First-principles data

RPBE ΔSCF on r2SCAN+rVV10 geometries run on bare Ru(0001), C atom (in C9H15Pt; bonded to 3 H and Pt; one of 3 alike) of the adsorbed product of the step Pt(MeCp)Me3 → C9H15Pt* + H* (Pt(MeCp)Me3 dissociates at a C-H bond of the ring's methyl), coverage 0.99 per nm² (remark: its lab check passed, but had no case like this; the product may have lower forms; a charge-transfer final state, so the main line may lie higher) finished: core-level C 1s binding energy (from the Fermi level, calibrated to one measured line) = 284.45 eV
PBEsol ΔSCF on r2SCAN+rVV10 geometries run on bare NiAl(110), C atom (bonded to 3 H and C; one of 2 alike) of intact adsorbed AlMe2(OiPr), coverage 1.08 per nm² (remark: its lab check passed, but had no case like this) finished: core-level C 1s binding energy (from the Fermi level, calibrated to one measured line) = 284.56 eV
PBEsol ΔSCF on r2SCAN+rVV10 geometries run on bare (0001) β-Si3N4, C atom (bonded to H and 2 C, and to N of the surface; C-C 1.46 to 1.57 Å, C-surface N 1.54 Å) of intact adsorbed aniline, at a coverage of 0.67/nm² (remark: its lab check passed, but had no case like this; the surface is metastable, as it has a lower form) finished: core-level C 1s binding energy (from the vacuum level of the adsorbate-free surface, calibrated to one measured line) = 292.13 eV
RPBE ΔSCF on r2SCAN+rVV10 geometries run on clean RuAl(110) surface, C atom (bonded to H, 2 C and Co; one of 5 alike) of intact adsorbed CoCp(CO)2, at a coverage of 1.00/nm² (remark: its lab check passed, but had no case like this) finished: core-level C 1s binding energy (from the Fermi level, calibrated to one measured line) = 284.46 eV
HSE06 ΔSCF on r2SCAN+rVV10 geometries run on α-cristobalite SiO2(101) surface with 2.4 OSi(CH3)3 and 2.4 OH groups per nm², C atom (in a molecule with no bond to the surface; bonded to 2 O and C) of intact adsorbed acetic acid, at a coverage of 0.61/nm² (remark: its lab check passed, but had no case like this; one of several forms of this termination; at best metastable, as a reacted form is lower; less sure, as electrons probably drifted into a level that the hole pulls down) finished: core-level C 1s binding energy (from the vacuum level of the adsorbate-free surface, calibrated to one measured line) = 294.47 eV
RPBE ΔSCF on r2SCAN+rVV10 geometries run on clean CoSi2(111) surface with Si–Co–Si trilayer termination, C atom (in C4H10Ga; bonded to 2 H, C and Ga; one of 2 alike) of reacted GaEt3 (split into C4H10Ga (on Co and Si) and C2H5 (on Si)), at a coverage of 0.91/nm² (remark: its lab check passed, but had no case like this; other products may be lower) finished: core-level C 1s binding energy (from the Fermi level, calibrated to one measured line) = 283.00 eV
r2SCAN ΔSCF on r2SCAN+rVV10 geometries run on bare Rh(111), C atom (bonded to 2 C and 2 Co) of intact adsorbed dicobalt hexacarbonyl tert-butylacetylene, coverage 1.01 per nm² (remark: its lab check passed, but had no case like this; at best metastable, as a reacted form is lower) finished: core-level C 1s binding energy (from the Fermi level, calibrated to one measured line) = 283.70 eV
PBEsol ΔSCF on r2SCAN+rVV10 geometries run on gaseous methoxo(methyl)bis(methylcyclopentadienyl)zirconium (Zr(MeCp)2Me(OMe)), C atom (bonded to 3 H and O), molecule in isolation (remark: its lab check passed, but lacked some of these elements) finished: core-level C 1s binding energy (from the vacuum level, calibrated to one measured line) = 291.68 eV, core-level C 1s binding-energy shift (relative to C bonded to 4 H in gaseous CH4) = 0.84 eV
r2SCAN ΔSCF on r2SCAN+rVV10 geometries run on clean (010)-oriented NiSi surface (Pnma convention, b shorter than a and c), C atom (bonded to 3 H and Si; one of 3 alike) of intact adsorbed SiMe3(NMe2), at a coverage of 0.89/nm² (remark: its lab check passed, but had no case like this; the thin slab distorts; the surface is metastable, as it has a lower form) finished: core-level C 1s binding energy (from the Fermi level, calibrated to one measured line) = 284.50 eV
HSE06 ΔSCF on r2SCAN+rVV10 geometries run on monoclinic HfO2(-111) hydroxylated to 2.3 bridged and 2.3 terminal OH groups/nm², C atom (in C13H17Hf; bonded to 3 H and C; one of 2 alike) of the adsorbed product of the step O-H* + Hf(MeCp)2Me(OMe) → O-Hf(MeCp)2Me* + MeOH, at a coverage of 0.76/nm² (remark: its lab check passed, but had no case like this; the product may have lower forms) finished: core-level C 1s binding energy (from the vacuum level of the adsorbate-free surface, calibrated to one measured line) = 289.81 eV
PBEsol ΔSCF on r2SCAN+rVV10 geometries run on gaseous bis(ethylcyclopentadienyl)magnesium (Mg(EtCp)2), C atom (bonded to H, 2 C and Mg; C-C 1.42 Å, C-Mg 2.32 Å; one of 4 alike), molecule in isolation (remark: its lab check passed, but lacked some of these elements) finished: core-level C 1s binding energy (from the vacuum level, calibrated to one measured line) = 289.74 eV, core-level C 1s binding-energy shift (relative to C bonded to 4 H in gaseous CH4) = -1.10 eV
RPBE ΔSCF on r2SCAN+rVV10 geometries run on bare TiN(100), C atom (in C3H9Si; bonded to 3 H and Si; one of 2 alike) of reacted SiMe3Cl (split into C3H9Si (on N and Ti) and Cl (on Ti)), coverage 0.86 per nm² (remark: its lab check passed, but had no case like this; other products may be lower) finished: core-level C 1s binding energy (from the Fermi level, calibrated to one measured line) = 285.14 eV
PBEsol ΔSCF on r2SCAN+rVV10 geometries run on bare (110)-oriented tantalum surface, C atom (bonded to 3 H and O) of intact adsorbed MeOH, at a coverage of 0.81/nm² (remark: at best metastable, as a reacted form is lower) finished: core-level C 1s binding energy (from the Fermi level, calibrated to one measured line) = 286.36 eV
r2SCAN ΔSCF on r2SCAN+rVV10 geometries run on bare cubic TaN(100), distorted, C atom (in C5H7O; bonded to O and 2 C) of reacted acetylacetone (enol) (split into C5H7O (on Ta) and OH (on Ta)), coverage 0.65 per nm² (remark: its lab check passed, but had no case like this; the thin slab distorts; the surface is metastable, as it has a lower form; the slab is probably too thin, so it may be 0.4 eV off; other products may be lower) finished: core-level C 1s binding energy (from the Fermi level, calibrated to one measured line) = 285.12 eV
HSE06 ΔSCF on r2SCAN+rVV10 geometries run on bare AlN(10-10), C atom (in C2H3O2; bonded to 2 O and C) of reacted acetic acid (split into C2H3O2 (on Al) and H (on N)), coverage 1.08 per nm² (remark: its lab check passed, but had no case like this; other products may be lower; less sure, as electrons probably drifted into a level that the hole pulls down) finished: core-level C 1s binding energy (from the vacuum level of the adsorbate-free surface, calibrated to one measured line) = 294.34 eV
r2SCAN ΔSCF on r2SCAN+rVV10 geometries run on gaseous tricarbonyl(1,3-cyclohexadiene)ruthenium (Ru(chd)(CO)3), C atom (bonded to H, 2 C and Ru; C-C 1.43 to 1.51 Å, C-Ru 2.22 Å; one of 2 alike), molecule in isolation (remark: its lab check passed, but lacked some of these elements) finished: core-level C 1s binding energy (from the vacuum level, calibrated to one measured line) = 290.13 eV, core-level C 1s binding-energy shift (relative to C bonded to 4 H in gaseous CH4) = -0.71 eV, initial-state part of the C 1s shift (relative to C bonded to 4 H in gaseous CH4) = 1.25 eV, final-state (screening) part of the C 1s shift (relative to C bonded to 4 H in gaseous CH4) = -1.96 eV